Cl substituting for Si at the metastable form of the coincidence interface of Si-terminated NiSi2(111) with N-terminated TiN(111), areal solute density 1/0.88 nm⁻², commensurate 7:12 surface cells, θ = 10.9°, ε(TiN) = -2.8%, -2.8% | r2SCAN (remark: not checked against measurements; an idealized interface, with no sites tried inside the TiN; the clean interface may be only metastable; the solute relaxes over 1 Å off that site) | E_seg,min (from a substitutional site in bulk NiSi2, negative if bound) -1.82 eV
Cu substituting for Si at the Σ5 (210)[001] symmetric tilt grain boundary in fluorite NiSi2, substituting for Si 2.3 Å from the boundary plane, one solute atom per 1.30 nm² | r2SCAN (remark: not checked against measurements) | segregation energy relative to a substitutional site in bulk NiSi2 (negative = favorable segregation) 0.07 eV